crystal  symmetry  theory  result
indium gallium arsenide InGa₂As₃  C222, no. 21  PBEsol  computed VBM–CBM gap 0.00 eV
intermetallic Ca₄Co  Pm-3m, no. 221  HISS  near-Fermi-level density of states (DOS, window half-width ≈ 0.2 eV) 0.605 states/eV per atom; polycrystalline shear modulus in the Voigt-Reuss-Hill approximation 15.85 GPa; Hill Young's modulus E_H 39.65 GPa; elastic constant C11 49.76 GPa; elastic constant C12 14.98 GPa; elastic constant C44 14.89 GPa